Simulation summary

PBEsol run on AuSn, slab model of the (101̄0) surface, ~8 Å thick, outermost Sn replaced by Cu finished: average nearest-neighbor distance ⟨d_NN⟩ = 2.601 Å, distance from a substituted site to the nearest host atom in the film = 2.578 Å
LDA+SOC run on Ti₂HfCN₂ (P3m1), phosphorus substitutional on nitrogen (PN) (next to 3 Hf and 3 Ti), dopant: P, 25% finished: density of states within about 0.4 eV of the Fermi energy = 0.330 states/eV per atom
LDA run on In3GaP2As2 (P3m1), neutral Ga interstitial, 32-atom cell, from the pure elements (remark: doubtful: it includes the strain energy of another functional's geometry) finished: formation enthalpy = 1.74 eV
revPBE+D3 run on Al₂AsSb (Cm) finished: effective mass of electrons = 0.33 m_e
r2SCAN+rVV10 run on Mo₂S₃Se (Pmn2₁), neutral sulfur vacancy (VS) (site 2 of 3), pure-element reservoirs, 24-atom supercell (remark: doubtful: it includes the strain energy of another functional's geometry) finished: formation enthalpy = 3.32 eV
LDA run on ZrS (P4/nmm), (001) surface, 10.7 Å film finished: E_surf = 0.53 J m-2
PBE run on β-Ge3N4 (P63/m), B substituting for Ge, 1 in 12 finished: energy of substitution = 0.51 eV
PBE run on tin disulfide (Fd3̄m), (001) surface plane, film 7.9 angstroms in thickness finished: E_surf = 0.29 J m-2
PBEsol run on Sc₃InAlN₅ (Imm2), (010) surface plane, film 9.0 angstroms in thickness finished: ionisation energy = 4.05 eV
PBE+D3(BJ) run on epsilon-indium monoselenide, 2D sheet, N = 2 layers finished: cleavage energy = 0.31 J m-2
r2SCAN run on silver antimony selenide (P4/mmm) finished: V/N = 23.5 Å³/atom
PBEsol run on titanium monosilicide, slab model of the (010) surface, ~8 Å thick, outermost Ti replaced by Hf finished: density of states within about 0.2 eV of the Fermi energy = 0.654 states/eV per atom